Simulation summary

Sn9Ge3Si8 (C2), +1% uniaxial strain along [001] / r²SCAN / volume 26.9 Å³/atom
Al5As3Se3 (Pmm2), at 0.5 GPa / HSE / volume 23.8 Å³/atom